At the HSE06 ΔSCF on r2SCAN+rVV10 geometries level, a surface Hf atom (bonded to 6 O, and to Cl of the adsorbate; 1.3 Å below the adsorbate-free surface's top heavy atom) beside reacted GeCl4 (split into Cl3Ge (on O) and Cl (on Hf)) on a-HfO2 functionalized with OH at 6.7 groups/nm² (coverage 0.84 × 10¹⁴ cm⁻²) (remark: its lab check passed, but had no case like this; one small patch, and a learned potential made the glass; its calibration, in a metal, may not carry over; other products may be lower; less sure for a transition metal in a compound) shows a core-level Hf 4f7/2 binding energy (from the vacuum level of the adsorbate-free surface, calibrated to one measured line) of 21.44 eV.